{"compound": "Ti₃HfC₃N", "space_group": "P2₁/m", "system": "(101) surface", "method": "r2SCAN meta-GGA", "remark": "on (101), N next to Hf, H to C and Hf", "r2SCAN NH₃* dissociation barrier [eV]": 0.82, "ETS(NH₃ dissociation, r²SCAN) [eV]": -0.15}
{"compound": "TaWN", "space_group": "P4/nmm", "system": "(001) surface", "method": "r2SCAN+rVV10", "work function φ [eV]": 2.67}
{"compound": "VCrO₃", "space_group": "R-3", "method": "HSE06 hybrid DFT", "calculated energy band gap [eV]": 2.74}
{"compound": "Ag₂GeSeS₂", "space_group": "Cmc2₁", "method": "r2SCAN meta-GGA", "hydrogenic donor binding energy [meV]": 17.3, "aB* of a hydrogen-like donor [angstrom]": 38.0, "effective static dielectric constant seen by a point charge": 11.0}
{"compound": "PrNiRhAs2", "space_group": "P4/nmm", "system": "compare: mixture", "method": "DFT (PBEsol)", "remark": "4f levels left out", "PBEsol equilibrium volume [Å3/atom]": 16.93, "formation energy calculated with the PBEsol functional [eV atom⁻¹]": -0.939}
{"compound": "ZnRu₂Sc₃N", "space_group": "Fd-3m", "method": "r2SCAN meta-GGA", "bulk elastic modulus [GPa]": 147}
{"compound": "V₂ScNa₃O₈", "space_group": "Pnnm", "system": "neutral O vacancy (Vac(O))", "method": "r2SCAN meta-GGA", "vacancy-induced change in total magnetic moment [Bohr magnetons]": 0.00}
{"compound": "AgKF₂", "space_group": "P6₃/mmc", "system": "(20-21) surface", "method": "r2SCAN meta-GGA", "specific surface energy [J m-2]": 0.32}
{"compound": "TaZr₂Si₂", "space_group": "P4/mbm", "method": "r2SCAN meta-GGA", "bulk elastic modulus [GPa]": 165}
{"compound": "Ga₂PtNa", "space_group": "Pnma", "system": "(101) surface", "method": "r2SCAN+rVV10", "specific surface energy [J m-2]": 0.88}
{"compound": "alpha-quartz-type beryllium difluoride", "system": "(01-11) surface", "method": "r2SCAN+rVV10", "specific surface energy [J m-2]": 0.94}
{"compound": "Cu₄AcBa", "space_group": "C2/m", "method": "r2SCAN meta-GGA", "formation energy [eV atom⁻¹]": -0.07}